Computed values

1. WTeO6 (R-3), point defect Mo_W, +1% biaxial strain in the (0001) plane (indexed on the ordered cell), 1 in 4: PBE0@PBE calculated largest eigenvalue gap in the neighborhood of the Fermi level 3.537 eV, calculated highest occupied to lowest unoccupied eigenvalue gap 3.537 eV
2. AgCu2Sn (Cmcm), (001) surface, 8.8 Å film: LDA WF 4.84 eV
3. Sc2InN3 (Immm), neutral point defect Sc_In, +2.4% biaxial strain in the (001) plane (cubic {110}), 30-atom supercell, referenced to the pure elements: MACE-MPA-0 (machine-learned potential) formation energy -4.62 eV
4. PtNi2 (I4/mmm): LDA E_form -0.02 eV/atom